Mg₂CdHgTe₄ in I4̄, #82, Bi_Te, 1/16 substitution
functional: PET-OMat-S (machine-learned potential)
substitution energy: 1.79 eV